{"formula": "InSbSe2Te", "sg": "R3m", "case": "on the lattice of BiSbSe2Te", "xc": "HSE03", "computed band gap [eV]": 0.66}